First-principles data

Q: What does MGGAC give for YLaGeSe (R3m, #160)?
A: The electronic density of states near the Fermi level (within about 0.4 eV) is 0.227 states/eV per atom.

Task: estimate the PBEsol result for the (10-10) surface plane of calcium palladium gallium germanide (Ca$_{3}$Pd$_{2}$Ga$_{3}$Ge) (P-62m, #189) (film thickness 6.3 Å).
Answer: WF 2.84 eV

Task: estimate the PBEsol result for lanthanum gold sulfide (LaAuS$_{2}$) (Pmma, #51).
Answer: volume 24.3 A^3/atom

Task: estimate the r²SCAN result for Mo$_{3}$S$_{2}$Se$_{4}$ (Cm, #8) (remark: doubtful).
Answer: electron effective mass 0.64 mₑ

Task: estimate the PBEsol result for calcium magnesium boride (CaMg$_{3}$B$_{16}$) (Pm, #6) (remark: doubtful: the gap is so narrow that the bands may be inverted).
Answer: reciprocal of the direction-averaged inverse hole effective mass 0.506 mₑ

Q: What does HISS give for a two-dimensional (2D) nanosheet of Re2SSeTe2 (remark: doubtful: the cell isn't fully relaxed)?
A: The electron affinity χ is 3.78 eV.

Task: estimate the HSEsol result for the (001) surface plane of intermetallic Ti$_{4}$Nb$_{3}$ (I4/mmm, #139) (film thickness 11.1 Å).
Answer: electronic density of states near the Fermi level (within about 0.2 eV) 1.370 states/eV per atom

Task: estimate the HSE06 result for Ca substituting for Lu in scheelite-type LuVO4 (I41/a) (1 in 4) (remark: doubtful: it includes the strain energy of another functional's geometry).
Answer: ΔE$_{sub}$ 4.64 eV

Task: estimate the r²SCAN+D3(BJ) result for a two-dimensional structure of ordered Ga$_{0.5}$Al$_{0.5}$Se$_{0.5}$S$_{0.5}$ (P3m1, #156) (1-layer slab).
Answer: cleaving energy 0.26 J m⁻²

Task: estimate the LMBJ result for a Si atom occupying an As lattice site in ordered CsSrP$_{0.5}$As$_{0.5}$ (P4mm, #99) (doped with 12.5% silicon).
Answer: net μ$_{spin}$ per cell 1 μB

Task: estimate the LDA result for the (010) surface plane of ordered Cd$_{0.5}$Zn$_{0.5}$Te (Pmc2$_{1}$, #26) (film thickness 7.7 Å).
Answer: electron affinity χ 3.93 eV

Q: What does r²SCAN give for ordered LiGaSe$_{1.5}$S$_{0.5}$ (C2, #5)?
A: The volume is 22.4 A^3/atom.